DFT results

Mn6O5F7 in P1 / hybrid DFT (HSE06) / calculated electronic band gap: 0.09 eV
CdIn₂Br₄ in Pbam / DFT (r2SCAN) / r²SCAN energy gap without spin-orbit interaction: 2.15 eV
Bi₂Sn₄Se₇ in C2/m / r2SCAN+rVV10 / ωp: 1.07 eV / rms Fermi velocity ⟨v_F²⟩^(1/2): 4.59 ×10⁵ m/s / figure of merit ρ0λ: 221 ×10⁻¹⁶ Ω m² / minimum unscreened plasma frequency: 0.63 eV / maximum Drude plasma frequency: 1.58 eV / ρλ product along the best axis: 111 ×10⁻¹⁶ Ω m²
double perovskite Ba2YSbO6 in Fm-3m / r2SCAN+SOC / spin-orbit-induced spin splitting in the valence band: 0.00 meV / valence-band spin-splitting strength αv: 0.00 eV Å / spin splitting of the conduction band: 0.00 meV / conduction-band spin-splitting coefficient α: 0.00 eV Å
In₂AlSbSe₆ in C2/c / r2SCAN+rVV10 / mean atomic volume: 30.0 Å3/atom
K₂TiF₆ in P3̄m1 / DFT (r2SCAN) / B/G ratio: 1.99 / longitudinal speed of sound: 4.29 km/s / speed of sound (transverse waves): 2.35 km/s / Debye-averaged speed of sound: 2.62 km/s / Debye temperature (ΘD): 321 K / minimum lattice thermal conductivity κ_min: 0.85 W/m·K
HfIr2Si2 in P4/nmm, 193Ir Mössbauer spectrum / DFT (r2SCAN) / mean isomer shift δ with respect to metallic iridium: 0.69 mm/s
TiPd₅Cu₂ in Pbam / DFT (r2SCAN) / energy width ΔE of the hyperbolic window: 0.00 eV / mean imaginary dielectric constant ε₂ due to interband transitions at wavelengths of 800 to 2500 nm: 50
Li₂HfZrPt₂Ga₂ in P4̄m2 / DFT (r2SCAN) / calculated lowest direct energy gap with spin–orbit effects: 1.71 eV
SbPO₂F₆ in P1̄ / r2SCAN+rVV10 / average volume of antimony atoms by Bader partitioning: 8.3 Å³ / average volume of phosphorus atoms by Bader partitioning: 2.6 Å³ / average volume of oxygen atoms by Bader partitioning: 15.2 Å³ / average volume of fluorine atoms by Bader partitioning: 15.6 Å³
ScPd₅P in P4/mmm / DFT (r2SCAN) / resistivity–mean free path product along the worst axis: 28.1 ×10⁻¹⁶ Ω m²
Na2PbMnCl6 in R3 / r2SCAN+U+rVV10 / in-plane electron effective mass m*ab: 2.5 m_0 / me* along c: 4.4 m_0
SrAcB₁₂ in Fm3̄m / DFT (r2SCAN) / average volume of strontium atoms by Bader partitioning: 16.7 Å³ / average volume of actinium atoms by Bader partitioning: 21.7 Å³ / average volume of boron atoms by Bader partitioning: 9.1 Å³
SrNi₂Ge₂ in P4/nmm / DFT (r2SCAN) / energy width ΔE of the hyperbolic window: 0.00 eV / mean imaginary dielectric constant ε₂ due to interband transitions at wavelengths of 800 to 2500 nm: 39
Y₈ZnGe₃Te₄ in R3̄m / r2SCAN+rVV10 / calculated electronic band gap: 0.00 eV
CaSn₂F₆ in P1̄ / r2SCAN+rVV10 shifted to the HSE06 gap / refractive index in the long-wavelength limit: 1.77 / electronic contribution to the dielectric constant: 3.13 / index of refraction at 589 nm: 1.82 / Δn(λ → ∞): 0.057 / optical birefringence at 589 nm: 0.075 / Vd: 22